Computed values

Calculations on tetragonal Cd3STe2 (space group I-4m2, #119) with r²SCAN yield a volume of 32 Å³/atom. Calculations on orthorhombic ZrNiSi2 (zirconium nickel silicide) (space group Pmn21, #31) (-1.5% axial strain in the [001] direction) with PET-OMat-S (machine-learned potential) yield a volume of 14 Å³/atom.